DFT results

Task: estimate the r2SCAN result for monoclinic ZrSnGeSiO$_8$ (Pm, #6) (remark: doubtful: the cell and its end members may not have kept one structure).
Answer: formation energy referenced to the P2/m phases of Sn$_2$GeSiO$_8$ and Zr$_2$GeSiO$_8$ 0.022 meV/atom